formula; system; functional; height of the silver atom over the uppermost atoms of the pristine surface [angstrom]; off-site displacement of Ag [angstrom]; distance between Ag and the closest Si atom [angstrom]; distance between Ag and the closest Ti atom [angstrom]; Ag Bader charge [e]; largest shift in a host atom's position [angstrom]
one silver atom incorporated on the silicon sublattice of TiSi at 5.0 Å below the Si/Ti-terminated (210) face; in the b < c < a setting; rev-vdW-DF2; -4.92; 0.07; 2.43; 2.64; -1.22; 0.16